DFT results

An aluminum self-interstitial (Al_i) in ScAl (space group Pm-3m) (aluminum split-interstitial pair centered on an aluminum lattice site, approx. ⟨-111⟩-oriented) was studied in r²SCAN + dilute-defect thermodynamics (remark: not checked against measurements), where its E_f^eff (300 °C, stoichiometric) equals 3.33 eV, its apparent defect formation energy at 300 °C, 0.2 at.% excess Al equals 2.76 eV and its apparent defect formation energy at 300 °C, 0.2 at.% excess Sc equals 3.74 eV.
Within r²SCAN+rVV10, gadolinium-doped wurtzite GaN (8.33% of cation sites) ((0001) film, biaxial strain ε = -1%, one quasi-random cation arrangement in a Ga44Gd4N48 cell) is found to have a Q_Bader(Ga), mean of 1.66 e, a Q_Bader(Gd), mean of 1.90 e and a Q_Bader(N), mean of -1.68 e.
An O atom (bonded to 1 In, 1 Ga and 1 Zn; 3.41 Å from the defect) at interstitial H (charge -1; as a hydroxyl; nearest metals Ga at 2.3 Å, Zn at 2.6 Å, In at 2.8 Å, In at 2.8 Å and Zn at 2.9 Å) in amorphous InGaZnO4 of low density (5.53 g/cm³) was studied in HSE06 on r²SCAN geometries (remark: such values missed their lab check; a learned potential made the glass; it may ionize in a larger cell; metals trap two of the electrons, and in HSE06 such forms are almost never as stable as charge +1; includes a lasting rearrangement of the glass), where its oxygen-17 quadrupolar coupling C_Q equals 6.20 MHz.
CH3CH(CH3)OH adsorbed on Rh(111) precovered with 9.9 CO per nm² (1.01 nm² cell) was studied in optB88-vdW//rev-vdW-DF2 (remark: the same calculation in rev-vdW-DF2 missed its lab check on clean surfaces), where its E_ad (negative = bound) equals -0.89 eV and its adsorption energy penalty vs. the clean surface (positive = weaker binding) equals 0.00 eV.
O_N in the TiN(001)–m-ZrO2(010)–TiN(001) capacitor stack (interface 1, first electrode layer from the oxide, 5 titanium neighbours, N = 9.2×10¹³ cm⁻²) was studied in DFT-r2SCAN (remark: one site in one model), where its O–Ti bond length, the shortest bond of the O atom equals 2.09 angstrom and its Bader charge of the O atom equals -1.41 e.
C on N's site in h-BN (space group P63/mmc) was studied in DFT-HSE06 (remark: not checked against measurements), where its luminescence band width at 300 K for capture of an electron by the defect with charge 0 equals 0.62 eV.
bulk InAs (F-43m) in which 3.7% of the indium sites are occupied by magnesium (impurity density 6.6×10²⁰ cm⁻³) (periodic dopant array, charge state q = 0, cell fixed to the undoped r2SCAN+rVV10 lattice, no SOC) was studied in HSE06 on r²SCAN geometries (remark: this method missed its lab check), where its Moss–Burstein shift from rigid-band doping of the pure host to the same hole concentration equals 0.414 eV, its m_opt (pristine host, rigid-band model, equal hole density) equals 0.457 m₀ and its unscreened free-carrier plasma energy from rigid emptying of the undoped host's valence bands to the same hole concentration equals 1.41 eV.
the dipolar dissociation (DD) channel e⁻ + AlCl(OH)2 → Cl⁻ + [Al(OH)2]⁺ + e⁻ (gas phase) was studied in PBE0-D3(BJ)//ωB97X-D3(BJ) (remark: not checked against measurements; a structure keeps a stray imaginary mode), where its thermochemical onset at 0 K equals 8.83 eV.
gaseous WBr4 (name: tungsten tetrabromide) was studied in ωB97X-D3(BJ), where its vibrational zero-point energy equals 0.091 eV, its min. harmonic vib. freq. equals 54 1/cm and its highest harmonic vibrational frequency equals 301 1/cm.
Within r²SCAN+rVV10, a surface Si atom (bonded to 4 O; 1.4 Å below the surface's top heavy atom; one of 4 alike) of α-cristobalite SiO2(101) slab with single (Q3) silanols at a coverage of 4.9 nm⁻² is found to have a shortest Si-O bond distance of 1.62 angstrom and a Si-O bond length (max) of 1.63 angstrom.
Within RPBE + transition-state theory with a kT/h prefactor, a normal In-O bond near the amorphous SiO2/amorphous InGaZnO4 interface (model 2) (0.4 Å into the amorphous SiO2 from interface 1, total charge 0, reaction: In-O + HF → In-F + H-O) (remark: one path at one site in one model; the bonds that change differ from those named; no saddle lies above both ends; not checked against measurements) is found to have a log₁₀ of the forward reaction rate (s⁻¹) including zero-point energy at 125 °C of -2.9 and a log₁₀ of the forward reaction rate (s⁻¹) including zero-point energy at 400 °C of 3.8.
Within ωB97M-V with measured sublimation enthalpies, the reaction Ru(C2H5)Cp(CO)2(g) + 5/2 N2H4(g) → Ru(s) + C2H4(g) + 5 HCN(g) + 2 CO(g) + 11/2 H2(g) (remark: this method missed its lab check) is found to have a reaction enthalpy at 298 K of 5.12 eV.
Within r²SCAN+rVV10, titanium-doped wurtzite ZnO (4.17% of the cation sites) with 4.17% compensating cation vacancies (σ = 0, single SQS configuration, Zn44Ti2O48) (remark: not checked against measurements) is found to have a thickness-extensional coupling factor squared, k_t² of 10.8 %.
An O atom (bonded to 2 Ga and 1 Zn; 3.12 Å from the defect) at an O vacancy (charge +2; the missing O was bonded to 3 Ga; nearest metals Ga at 2.0 Å, Ga at 2.1 Å, Ga at 2.2 Å, Zn at 2.7 Å and Zn at 3.1 Å) in amorphous mixed oxide of indium, gallium and zinc in the atomic proportions 1:2:1 was studied in LAK on r²SCAN geometries (remark: such values missed their lab check; a learned potential made the glass), where its oxygen-17 quadrupolar coupling C_Q equals 4.98 MHz.
gaseous SiMe(OEt)3 (name: triethoxy(methyl)silane) was studied in binary-encounter-Bethe (BEB) theory on Hartree-Fock orbitals with an ωB97M-V threshold (remark: not checked against measurements), where its maximum total electron-impact ionization cross section equals 25.2 Å² and its electron energy at the peak of the ionisation cross section equals 82 eV.
Within ωB97M-V//ωB97X-D3(BJ), the gas-phase dissociation SnCl3(NHMe)⁺ → SnCl2(NHMe) + Cl⁺ (remark: not checked against measurements; the ion is at best metastable) is found to have a 0 K dissociation energy of 7.71 eV.
Within ωB97M-V//ωB97X-D3(BJ), the gas-phase ion-pair formation e⁻ + Ru(CO)3(NMe3) → Ru(CO)2(NMe3)⁻ + CO⁺ + e⁻ (remark: not checked against measurements) is found to have a thermochemical onset at 0 K of 15.34 eV.
The reaction Ru(tmm)(CO)3 → Ru(tmm)(CO)2* + CO* (Ru(tmm)(CO)3 = tricarbonyl(trimethylenemethane)ruthenium) at a full inhibitor layer of methanethiol (bound by MeSH → CH3S* + ½ H2; 6.1 per nm²), less one molecule per cell, on bare copper(111) (1.48 nm² supercell) was studied in rev-vdW-DF2//r²SCAN+rVV10 (remark: not checked against measurements; a spectator ligand has slipped on or left its metal; an unconfirmed saddle; the inhibitors move aside, over an unknown barrier; the top may be a constrained point on the way into the layer), where its transition-state energy relative to the separated reactants equals 1.29 eV, its activation barrier from the adsorbed state equals 2.00 eV and its increase in TS energy caused by the inhibitor, relative to the uninhibited surface, each at its best site equals 1.36 eV.
Within DFT-r2SCAN, Sn on Ga's site next to a vacancy of N in wurtzite GaN (space group P63mc) (charge +2) (remark: such values missed their lab check) is found to have a N 1s binding-energy shift from the defect-free crystal in the initial-state approximation (average of 3 atoms 2.6 Å from the defect center) of 0.96 eV, an initial-state shift in N 1s core-electron binding energy (ΔCEBE) from its perfect-crystal value, for a single atom 3.1 Å from the defect center of 1.04 eV, a N 1s binding-energy shift from the defect-free crystal in the initial-state approximation (average of 3 atoms 3.3 Å from the defect center) of 0.97 eV, a N 1s binding-energy shift from the defect-free crystal in the initial-state approximation (average of 2 atoms 3.7 Å from the defect center) of 0.99 eV and a N 1s binding-energy shift from the defect-free crystal in the initial-state approximation (average of 2 atoms 3.9 Å from the defect center) of 0.98 eV.
Within ωB97X-D3(BJ), gaseous Zr(SiH3)Cl3⁺ (doublet, cation of: trichloro(silyl)zirconium) is found to have a Zr partial atomic charge (Hirshfeld) of 0.78 e, a summed Hirshfeld charge of the atoms in the silyl ligand of 0.40 e, a Hirshfeld charge per Cl atom of -0.06 e, a Hirshfeld atomic spin population of zirconium of 0.42, a SiH3 group spin population (Hirshfeld) of 0.52 and a Hirshfeld spin population on each Cl atom of 0.02.
the reaction Fe(NO)2(g) → Fe(NO)(g) + NO(g) was studied in CCSD(T)//ωB97X-D3(BJ) (remark: not checked against measurements; a ground state's spin is unsure), where its BDE at 0 K equals 2.24 eV.
cyclo[C(CH2CH3)(SiH)CHCHCHCH] adsorbed on Ni/Si-terminated NiSi(010) (axes b < a < c) was studied in rev-vdW-DF2, where its net QTAIM charge on the adsorbate equals -1.06 e, its ΔWF on adsorption, 1.16 nm² per adsorbate equals -0.72 eV and its top harmonic vibrational frequency of the adsorbed species equals 3097 1/cm.
ZnO in the B4 (wurtzite) structure ((0001) film, +2% biaxial strain, single-domain) was studied in DFT (LDA) (remark: not checked against measurements), where its elastic tensor component C11 equals 216 GPa, its elastic tensor component C12 equals 128 GPa, its elastic tensor component C13 equals 114 GPa, its elastic tensor component C33 equals 197 GPa and its elastic tensor component C44 equals 42 GPa.
aqueous Si–O bond cleavage in the low-k SiCOH model cluster Si(CH3)3–OSiH3 by H2O with the assistance of ethylenediamine (extra explicit waters: 3, etchant: 1 M, mechanism: associative) was studied in LC-ωPBE-D3(BJ)/SMD//B3LYP-D4 (remark: this method missed its lab check), where its Gibbs free energy of the reactant complex relative to the separated reactants at 25 °C equals 21.9 kJ/mol, its Gibbs free energy difference ΔG at 25 °C of transition state 1 (Si-O formation accompanied by H transfer) with respect to the sum of the isolated reactants equals 88.7 kJ/mol, its ΔG(INT) vs. separated reactants (adduct, 25 °C) equals 82.8 kJ/mol, its free energy of the second transition state (Si–O bond breaking) relative to the isolated reactants at 25 °C equals 86.5 kJ/mol and its ΔG(separated reactants → product complex) at 25 °C equals 25.2 kJ/mol.
zinc blende GaN co-doped with 25% Mg and 12.5% Ta on the cation sites (σ = 0, single SQS configuration, Ga30Mg12Ta6N48) was studied in r²SCAN+rVV10, where its Q_Bader(Ga), mean equals 1.62 e, its Q_Bader(Ta), mean equals 2.47 e, its Q_Bader(Mg), mean equals 1.69 e and its Q_Bader(N), mean equals -1.75 e.
AuAl2 (space group Fm-3m) (fluorite lattice, pulled along [110], free to deform laterally and in shear) was studied in DFT-r2SCAN, where its transverse strain along [001] at 1% tensile strain equals -0.6 %, its transverse strain along [001] at 2.5% tensile strain equals -1.3 %, its transverse strain along [001] at 5% tensile strain equals -2.3 %, its transverse strain along [001] at 7.5% tensile strain equals -3.1 %, its transverse strain along [001] at 10% tensile strain equals -3.9 % and its transverse strain along [001] at 12.5% tensile strain equals -4.5 %.
Within DFT-PBEsol, a 2-atom copper nucleus on clean θ-TaN(0001) (Ta-terminated) (lowest-energy 2D structure, lying flat) is found to have a shortest Cu-Cu distance in the cluster of 2.65 angstrom, a shortest bond length to surface Ta of 2.51 angstrom, a net Bader charge of the cluster of -0.77 e, a net Hirshfeld spin moment of the cluster of 0.0 Bohr magnetons and an adhesion energy of the cluster to the support, without cluster relaxation energy (positive = attractive) of 6.42 eV.
The reaction GeH3Cl(g) → GeH3* + Cl* (dissociative adsorption) at the two atoms of one dimer (bare Si and bare Si) on 2×1-reconstructed Si(001) with all other surface sites terminated by Cl (2.36 nm² supercell) was studied in transition-state theory on rev-vdW-DF2//r²SCAN+rVV10 (remark: r2SCAN+rVV10 missed its lab check on barriers), where its base-10 logarithm of the forward reaction rate (s⁻¹ per vacant site) for the gaseous reactant at 1 Torr and 1000 °C equals 4.5, its log10 of the first-order rate constant in s⁻¹ for barrier crossing from the adsorbed state at 400 °C equals 11.5, its log10 of the first-order rate constant in s⁻¹ for barrier crossing from the adsorbed state at 600 °C equals 11.8, its log10 of the first-order rate constant in s⁻¹ for barrier crossing from the adsorbed state at 800 °C equals 12.0 and its log10 of the first-order rate constant in s⁻¹ for barrier crossing from the adsorbed state at 1000 °C equals 12.1.
the reaction MoH2Cp2* + O* → MoH2(Cp)* + cyclo[CH(O)CHCHCHCH]* on Mo(110) was studied in harmonic transition-state theory on rev-vdW-DF2 (remark: this method missed its lab check on barriers), where its log10 of the reverse rate constant in s⁻¹ at 300 °C, per site at unit coverages equals 2.8.
Within DFT-r2SCAN, a substitutional boron dopant (B_Nb) in Nb (space group Im-3m) is found to have a relaxation volume in a 216-site supercell of -11.6 Å³, a d_min(defect–Nb) of 2.51 angstrom, a Δr(B), displacement of the defect atom from the site centre of 0.34 angstrom and a Bader net charge of the boron atom forming the defect of -1.25 e.
The cell's unreacted O-H bonds (19, held in place) around the step O-H* + SiH3(NSi2H6) → O-SiH3* + disilazane on hydroxylated α-Al2O3(0001) surface with 15.3 bridging OH groups per nm² (cell area 1.4 nm²) was studied in PBEsol Born charges (remark: not checked against measurements; rough, from few k-points), where its summed IR stretch intensity (before the step, E ⊥ surface) equals 122 km/mol.
Within ωB97X-D3(BJ), gaseous RhCl⁺ (quartet, cation of: rhodium monochloride) is found to have a vibrational zero-point energy of 0.028 eV and a harmonic vibrational frequency of 448 1/cm.